{"compound": "CH3C(CH2)CH3 adsorbed on the Mo (110) facet", "method": "rev-vdW-DF2", "ΔE_ZPE,ads [eV]": -0.06, "net adsorbate charge (Bader partitioning of the electron density) [e]": -0.69, "work function shift on adsorption at 1 adsorbate per 1.12 nm² [eV]": -0.55, "largest harmonic frequency of the adsorbed species [cm^-1]": 3001}
{"compound": "RuO3 adsorbed on the Ru (10-15) facet", "method": "rev-vdW-DF2", "ΔE_ZPE,ads [eV]": 0.03, "net adsorbate charge (Bader partitioning of the electron density) [e]": -1.53, "work function shift on adsorption at 1 adsorbate per 1.35 nm² [eV]": 0.35, "largest harmonic frequency of the adsorbed species [cm^-1]": 597}